Simulation summary

Within rev-vdW-DF2, the formation of Al(N(CH₃)₂)2* and N(CH₃)₂* from Al(N(CH₃)₂)3* on the CoAl(110) slab with both Al and Co in the terminating layer (remark: this method puts whole depositions too far uphill) is found to have a reaction energy with each species adsorbed separately of -0.09 eV.
Within ωB97M-V/SMD//B3LYP-D4, the fourth transition state in the aqueous cleavage of the Si-N bond of Si(NH2)F2-NHSiH3 (a cluster model of silicon nitride) by HF with H3O⁺ (3 further explicit waters, etchant at 1 mol/L, its parts already together, associative path; at this point: Si-F forms and 2 H transfers) is found to have a Si-N Wiberg bond order (bond to the leaving group) of 0.48, an IAO charge on the central Si atom of 1.93 e, an intrinsic atomic orbital (IAO) charge of the departing nitrogen of -0.93 e and a WBI(Si–F, forming) of 0.12.
the gas-phase reaction TeH(iPr) → Te + C3H8 was studied in ωB97M-V//PBE0-D3(BJ) (remark: not checked against measurements; the products need a change of spin), where its enthalpy of activation at 298 K (one step) equals 156.5 kJ/mol, its activation Gibbs energy ΔG‡ at 298 K and 1 bar for a single step equals 158 kJ/mol, its activation Gibbs energy ΔG‡ at 500 K and 1 bar for a single step equals 160 kJ/mol and its activation Gibbs energy ΔG‡ at 700 K and 1 bar for a single step equals 162 kJ/mol.
Within RPBE//rev-vdW-DF2, the reaction IrO(hfac)* → Ir(hfac)* + O* on Ir(211) (hfac: hexafluoroacetylacetonate) (remark: this method puts whole depositions too far uphill) is found to have a reaction energy with each species adsorbed separately of -0.69 eV.